Computed values

Within HSE06 + spin-orbit coupling, electron carriers in monoclinic Y2MgZrO6 in P21/c is found to have a Seebeck coefficient at 600 K (doping 1e+18 per cm³) of -632 μV/K, a Seebeck coefficient at 600 K (doping 1e+19 per cm³) of -434 μV/K, a Seebeck coefficient at 600 K (doping 1e+20 per cm³) of -244 μV/K and a Seebeck coefficient at 600 K (doping 1e+21 per cm³) of -98 μV/K. tetragonal aluminium tantalate (AlTaO4) in I41md was studied in r2SCAN meta-GGA, where its rms displacement along one axis at 0 K (Al) equals 0.044 Å, its rms displacement along one axis at 0 K (Ta) equals 0.027 Å and its rms displacement along one axis at 0 K (O) equals 0.051 Å. Within r2SCAN meta-GGA, tetragonal K2PdH4 in I4/mmm is found to have a rms displacement at 298 K (K, c) of 0.154 Å, a rms displacement at 298 K (K, perpendicular to c) of 0.170 Å, a rms displacement at 298 K (Pd, c) of 0.131 Å, a rms displacement at 298 K (Pd, perpendicular to c) of 0.140 Å, a rms displacement at 298 K (H, c) of 0.238 Å and a rms displacement at 298 K (H, perpendicular to c) of 0.192 Å. Within r2SCAN meta-GGA, tetragonal Hf3GeO8 in I-42m (remark: without LO-TO splitting) is found to have a top optical phonon of 772 cm⁻¹. monoclinic gadolinium orthosilicate (Gd2SiO5) in C2/c (T/K = 600) was studied in r2SCAN meta-GGA, where its lattice thermal conductivity equals 1.7 W/(m K), its isotopically pure lattice thermal conductivity equals 1.7 W/(m K), its lattice thermal conductivity in 100 nm grains equals 1.5 W/(m K), its lattice thermal diffusivity equals 0.64 mm²/s, its isochoric heat capacity equals 2.70 MJ/(m³ K) and its heat capacity weighted anharmonic linewidth percent of frequency equals 4.3. Within r²SCAN + spin-orbit coupling, electrons in Ba3Ga2O6 in I4/mmm is found to have a Seebeck coefficient at 600 K (doping 1e+18 per cm³) of -493 μV/K, a Seebeck coefficient at 600 K (doping 1e+19 per cm³) of -298 μV/K and a Seebeck coefficient at 600 K (doping 1e+20 per cm³) of -126 μV/K. orthorhombic Sr3Co2O5Cl2 in Imm2 was studied in r²SCAN+U and HSE06 (remark: signs depend on the cell's orientation), where its piezoelectric stress coefficient (e15) equals 0.29 C/m², its piezoelectric stress coefficient (e24) equals -0.28 C/m², its piezoelectric stress coefficient (e31) equals 0.64 C/m², its piezoelectric stress coefficient (e32) equals -0.09 C/m² and its piezoelectric stress coefficient (e33) equals 1.06 C/m². Mn2Ga2S5 in P-3m1 (at 300 K) was studied in r²SCAN+rVV10, where its cubic forces at classical thermal displacements percent of harmonic equals 20, its four phonon percent of heat carrying phonons scattering equals 13 and its tunnelling percent of conductivity equals 3. orthorhombic Sr4NF5 in Immm was studied in r2SCAN meta-GGA, where its vibrational free energy (50 K) equals 38 meV/atom, its vibrational free energy (100 K) equals 35 meV/atom, its vibrational free energy (200 K) equals 20 meV/atom, its vibrational free energy (298 K) equals -5 meV/atom, its vibrational free energy (600 K) equals -125 meV/atom and its vibrational free energy (1000 K) equals -343 meV/atom. monoclinic Y4N2Te2S in C2/m was studied in HSE06 hybrid DFT, where its electronic permittivity equals 6.65, its refractive index equals 2.58, its birefringence equals 0.161, its reflectance below the gap equals 0.195 and its electronic polarisability equals 34.1 Å³ per formula unit. Within r²SCAN + spin-orbit coupling, electron carriers in orthorhombic CsIOF4 in Pnma (remark: The electrons are so heavy that they may hop rather than move in bands, which the calculation assumes) is found to have a Seebeck coefficient at 300 K (doping 1e+18 per cm³) of -719 μV/K, a Seebeck coefficient at 300 K (doping 1e+19 per cm³) of -520 μV/K, a Seebeck coefficient at 300 K (doping 1e+20 per cm³) of -322 μV/K and a Seebeck coefficient at 300 K (doping 1e+21 per cm³) of -128 μV/K. Within r2SCAN meta-GGA, SrTb2O4 in Pnma (at 600 K) is found to have a median speed (heat carriers along the best direction) of 2.0 km/s and a median lifetime (heat carriers along the best direction) of 2.2 ps.